DFT results

HSE06 gives a Ba<sub>La</sub> center in LaScGeO<sub>5</sub> in #15 (1-in-4 replacement) a computed largest energy gap near the Fermi level of 3.174 eV, a computed ε(lowest unoccupied) − ε(highest occupied) of 2.471 eV, a total magnetization of the cell of 1 Bohr magnetons and a maximum site-projected spin moment of 0.823 Bohr magnetons. PBEsol gives a neutral Pt-on-Eu antisite in EuPtSi in P213 (24-atom cell) a density of electronic states g(E) within roughly 0.4 eV on either side of the Fermi level of 2.404 states/eV per atom, a spin polarization P close to the Fermi level of 86.88 %, a total magnetization of the cell of 47.72 Bohr magnetons and a maximum site-projected spin moment of 6.746 Bohr magnetons.